We ran transition-state theory on HSE06-D3(BJ)//r2SCAN+rVV10 on the etch step (*Si)2(*SiF)Si• + HCl(g) → (*Si)2(*SiF)SiCl + H(g) (the dangling bond taking Cl from HCl) on Si(100)-2×1 with the dangling bond of every dimer atom saturated by one F (1.18 nm² cell) (remark: this method missed its lab check on barriers; semilocal DFT tends to lower or remove radicals' barriers) and found that its log base 10 of the number of barrier crossings per second per open site from the gas at 25 °C and 1 Torr is -6.4, its log base 10 of the number of barrier crossings per second per open site from the gas at 250 °C and 1 Torr is -1.9, its log base 10 of the number of barrier crossings per second per open site from the gas at 600 °C and 1 Torr is 0.7, its log10(k/s⁻¹) for barrier crossing from the adsorbed state at 25 °C is -1.3, its log10(k/s⁻¹) for barrier crossing from the adsorbed state at 250 °C is 5.0 and its log10(k/s⁻¹) for barrier crossing from the adsorbed state at 600 °C is 8.5.

We ran transition-state theory on rev-vdW-DF2//r2SCAN+rVV10 on the etch step (*O)SiF3 + HF(g) → *OH + SiF4(g) (HF breaking the last Si-O back bond, with a neighbouring group of the surface as the proton's relay; once the site has reacted with 2 HF) on hydroxylated α-cristobalite SiO2(101) with 4.9 single silanols per nm² (1.63 nm² cell) (remark: r2SCAN+rVV10 missed its lab check on barriers) and found that its log10 of the rate in s⁻¹ at which a free site reacts over the barrier with the gas at 1 Torr, 250 °C is -10.5, its log10 of the rate in s⁻¹ at which a free site reacts over the barrier with the gas at 1 Torr, 600 °C is -6.1, its log10(k/s⁻¹) from the adsorbed state at 25 °C is -19.4, its log10(k/s⁻¹) from the adsorbed state at 250 °C is -6.7 and its log10(k/s⁻¹) from the adsorbed state at 600 °C is 0.1.